Ca₂CoWO₆ (Fm3̄m, cubic) / r²SCAN / electronic DOS in a window of about ±0.2 eV centered on the Fermi energy 0.420 states/eV per atom / degree of spin polarisation around EF -100 % / maximum local spin moment 2.717 μ_B
AuTaS3 (Cmcm) / r²SCAN / electronic DOS in a window of about ±0.2 eV centered on the Fermi energy 0.025 states/eV per atom
Sc2IrCoGa4 (Amm2) / GGA-PBEsol / electronic DOS in a window of about ±0.2 eV centered on the Fermi energy 0.685 states/eV per atom
Ni₃Pt₄Cu (P4/mmm, tetragonal) / DFT-LDA / electronic DOS in a window of about ±0.2 eV centered on the Fermi energy 1.580 states/eV per atom / degree of spin polarisation around EF -27.37 % / maximum local spin moment 0.554 μ_B